Relaxed structures from a DFT study of one Kr atom in amorphous Al2SiO5

They can include metastable forms, forms that only their symmetry keeps from distorting, and reference structures, such as a clean host or a free molecule. Many lattices were held, and may come from another functional. Learned potentials proposed many of the starting structures, and made any amorphous part.

A cell of the film (28 Al, 70 O and 14 Si atoms), relaxed in r2SCAN+rVV10:
112
Lattice="11.0109 -0.311 -0.2286 -0.3067 11.0118 0.2055 -0.2306 0.2105 10.8225" pbc="T T T"
O 7.94 6.179 0.025
Si 9.351 2.611 0.097
O 7.809 2.168 0.403
O 1.329 3.696 0.418
O 9.72 4.271 0.365
O 1.699 0.874 0.558
Al 2.574 6.57 0.605
O 0.876 9.429 0.667
Al -0.013 7.92 0.757
O 10.372 1.818 0.983
O 5.489 1.065 1.148
O 3.595 7.847 1.241
Al 4.114 9.518 1.166
O 0.928 6.439 1.329
Al 0.312 4.798 1.439
O 3.401 5.255 1.498
Si 7.125 1.308 1.599
Al 1.114 2.245 1.634
O 6.112 6.568 1.584
O 9.662 7.518 1.663
O 7.296 10.76 1.738
Al 7.977 6.695 1.822
Si 1.328 10.484 1.872
O 3.055 10.636 2.049
O 2.988 2.569 2.174
Al 4.106 1.205 2.297
O 5.395 9.072 2.309
Al 4.806 7.322 2.477
Si 3.678 4.061 2.554
O 5.224 3.697 2.701
O 1.051 0.746 2.766
O 0.651 3.785 2.81
Si 6.861 9.63 2.813
O 7.745 8.266 2.899
O 7.283 2.003 3.008
O 8.302 5.506 3.062
Al 9.547 8.528 3.121
O 1.09 9.303 3.07
O 9.462 10.246 3.191
Si 10.836 0.213 3.668
O 4.931 1.108 3.808
Al 6.116 2.892 3.984
O 3.058 4.436 4.048
O 4.215 7.004 4.019
O 10.411 1.665 4.156
O 6.605 10.248 4.26
Al 0.191 3.511 4.49
Si 8.537 4.952 4.525
O 10.309 7.796 4.509
O 10.192 4.64 4.688
Al 1.019 8.686 4.674
Al 2.983 6.092 4.758
O 1.418 6.866 4.8
O 7.435 3.863 4.994
Si 5.307 10.941 4.957
O 4.214 9.816 5.263
O 0.207 10.684 5.288
O 5.1 3.322 5.403
O 8.629 6.107 5.724
Al -0.251 6.621 5.655
O 1.449 3.367 5.769
Al 3.365 3.612 5.813
O 6.202 0.796 5.941
O 1.709 9.082 6.309
O 3.448 5.439 6.355
Al 6.274 3.809 6.632
Al 3.428 9.109 6.603
O 3.248 2.074 6.811
O 10.184 2.358 6.85
O 6.313 5.684 6.803
Al 0.449 10.243 6.939
Al 0.919 2.321 7.126
Si 7.821 6.295 7.154
O 0.102 7.015 7.262
O 7.416 2.632 7.414
Al 4.66 6.108 7.513
O 1.367 0.626 7.62
Al 6.738 0.713 7.559
O 7.646 7.791 7.585
O 4.251 7.901 7.641
O 10.028 9.595 7.604
Si 8.957 2.228 7.844
Si 3.704 0.977 7.876
O 4.904 4.021 7.856
O 3.504 10.348 7.884
O 8.543 0.587 7.97
O 6.145 10.034 8.235
O 8.419 5.354 8.313
O 5.281 1.288 8.464
Si 9.357 10.412 8.815
O 1.117 2.735 8.871
Al 0.519 6.893 8.9
Al 7.184 8.783 8.889
Al 4.679 9.328 8.976
O 0.19 5.186 9.215
O 9.243 2.8 9.315
O 2.804 4.585 9.313
O 10.637 0.324 9.413
O 3.083 1.164 9.396
Si 4.382 4.208 9.37
O 5.005 5.75 9.515
Al 1.287 1.053 9.595
Si 1.291 4.134 9.639
O 10.209 7.096 9.826
O 1.971 7.262 9.804
O 8.465 9.483 9.761
Al 9.068 5.734 9.88
O 5.814 8.196 9.865
Al 4.719 1.304 10.204
O 4.739 3.085 10.401
O 4.356 10.361 10.456
Al 5.979 6.661 10.651
